Simulation summary

Calculations on a tetragonal Sn(101)/rhombohedral RbLuO₂(0001) junction with r2SCAN+rVV10 (remark: this method failed a lab check: work of separation) yield a work of separation W_sep of 0.364 J m⁻².